Calculated properties

Q: What does GGA-PBEsol give for polar orthorhombic (Pca21) HfO2 with Sc on 18.8% of the cation sites and compensating vacancies on 4.69% of the O sites (stress-free boundary conditions, one quasirandom Hf26Sc6O61 simulation cell, whole-cell polarization switching that swaps polar and spacer layers) (remark: the same calculation in r2SCAN+rVV10 missed its lab check; the polar phase is strongly distorted; a more distorted form of the stress-free polar phase is lower; real films switch at far lower fields)?
A: The intrinsic E_c from the steepest slope of the path (forward) is 8.7 MV/cm and the intrinsic coercive field from the maximum slope of the switching path, backward is 1.8 MV/cm.